DFT results

With DFT (PBEsol), we obtain for CuAuV3 (I4mm, No. 107) an electronic density of states near the Fermi level (within about 0.2 eV) of 0.820 states/eV per atom, a G_Hill of 65.38 GPa, a Hill-averaged Young's modulus of 176.6 GPa, an elastic stiffness constant C11 of 267.6 GPa, an elastic stiffness constant C12 of 161.3 GPa and an elastic stiffness constant C13 of 158.1 GPa. Calculations on Ti4GaGeN2 (P-6m2) with AM05 yield an electronic density of states near the Fermi level (within about 0.2 eV) of 0.470 states/eV per atom. Calculations on InTi4C2S (P-6m2, No. 187) with LDA (VWN) yield an electronic density of states near the Fermi level (within about 0.2 eV) of 0.292 states/eV per atom. Calculations on GaBAsSb (Pmm2, No. 25) with OFR2 yield an electronic density of states near the Fermi level (within about 0.2 eV) of 0.034 states/eV per atom. With r2SCAN meta-GGA, we obtain for V3Fe5 (R32) (remark: doubtful) an electronic density of states near the Fermi level (within about 0.2 eV) of 0.551 states/eV per atom, a spin polarization near the Fermi level of -4.53 % and a maximum local spin moment of 2.458 μB. With HSE06 hybrid DFT, we obtain for MnTiTe4 (P-3m1, No. 164) (+0.75% shear strain between [11-20] and [0001]) an electronic density of states near the Fermi level (within about 0.2 eV) of 0.381 states/eV per atom, a spin polarization near the Fermi level of 70.09 % and a maximum local spin moment of 3.984 μB. Calculations on Ba2N2I (C2/c) with r2SCAN meta-GGA yield an electronic density of states near the Fermi level (within about 0.2 eV) of 0.454 states/eV per atom. With PBEsol+D3(BJ), we obtain for AlCu2La (R-3m, No. 166) an electronic density of states near the Fermi level (within about 0.2 eV) of 0.694 states/eV per atom and an average vF of 3.800 10⁵ m/s. With BEEF-vdW, we obtain for inverse Heusler SnRuMn2 (F-43m, No. 216) an electronic density of states near the Fermi level (within about 0.2 eV) of 1.012 states/eV per atom, an average vF of 2.073 10⁵ m/s, a spin polarization near the Fermi level of -50.79 % and a maximum local spin moment of 3.483 μB. Calculations on Rh2AlSc (Fm-3m, No. 225) with DFT (PBEsol) yield an electronic density of states near the Fermi level (within about 0.2 eV) of 0.136 states/eV per atom. With r2SCAN meta-GGA, we obtain for Bi2Te3-type diindium tritelluride (R-3m, No. 166) (+2.4% uniaxial strain along [0001], other dimensions held) an electronic density of states near the Fermi level (within about 0.2 eV) of 0.266 states/eV per atom. Calculations on LaCu2Zn2 (I4/mmm) (+1% biaxial strain in the (110) plane) with BEEF-vdW yield an electronic density of states near the Fermi level (within about 0.2 eV) of 0.678 states/eV per atom, an elastic strain energy of 0.724 meV atom⁻¹ and a half-trace of the in-plane stress tensor (compression negative) of 0.556 GPa. With HSE06 hybrid DFT, we obtain for AgAuCa (Imma, No. 74) an electronic density of states near the Fermi level (within about 0.2 eV) of 0.468 states/eV per atom. Calculations on V2Mo (I4/mmm) with HSE06 hybrid DFT yield an electronic density of states near the Fermi level (within about 0.2 eV) of 0.988 states/eV per atom and an average vF of 4.780 10⁵ m/s. Calculations on NiCuP (F-43m, No. 216) with DFT-LDA yield an electronic density of states near the Fermi level (within about 0.2 eV) of 0.535 states/eV per atom and an average vF of 6.817 10⁵ m/s. With HSE06 hybrid DFT, we obtain for AgIrMo5Ti (Pmm2, No. 25) an electronic density of states near the Fermi level (within about 0.2 eV) of 0.783 states/eV per atom. With vdW-DF3-opt1, we obtain for Ir2Nb (I4/mmm, No. 139) an electronic density of states near the Fermi level (within about 0.2 eV) of 1.353 states/eV per atom and an average vF of 2.911 10⁵ m/s. Calculations on PtCsH2 (Cmcm, No. 63) (on the lattice of FrPtH2) with PBEsol+SOC (remark: doubtful: the k-mesh, or the interpolation on it, may be too coarse) yield an electronic density of states near the Fermi level (within about 0.2 eV) of 0.154 states/eV per atom. With LDA (VWN), we obtain for TaVNi6 (Cmmm) (+1% uniaxial strain along [100]) an electronic density of states near the Fermi level (within about 0.2 eV) of 0.557 states/eV per atom. Calculations on SrZn2GaGe (Imm2) with r2SCAN meta-GGA yield an electronic density of states near the Fermi level (within about 0.2 eV) of 0.200 states/eV per atom, an intraband plasma frequency ωp (isotropic average) of 4.452 eV and a bulk resistivity × MFP, directional mean of 22.94 10⁻¹⁶ Ω m². Calculations on Mo4TiSc (F-43m, No. 216) with vdW-DF yield an electronic density of states near the Fermi level (within about 0.2 eV) of 0.803 states/eV per atom. Calculations on L12 Ni3Pt (Pm-3m, No. 221) with WC yield an electronic density of states near the Fermi level (within about 0.2 eV) of 1.633 states/eV per atom, an average vF of 2.544 10⁵ m/s, a spin polarization near the Fermi level of -62.48 % and a maximum local spin moment of 0.709 μB. With rev-vdW-DF2, we obtain for GaTa2C (R3m, No. 160) an electronic density of states near the Fermi level (within about 0.2 eV) of 0.350 states/eV per atom and an average vF of 5.459 10⁵ m/s. Calculations on Au2MoTa (Cmmm, No. 65) (on the lattice of TaMoIr2) with AM05 yield an electronic density of states near the Fermi level (within about 0.2 eV) of 0.916 states/eV per atom and an average vF of 3.637 10⁵ m/s.